DFT results

- TiSe2 in R-3m, element: Mg: the filling of voids (a learned potential's choice of filling) magnesium atoms accommodated per host formula unit 1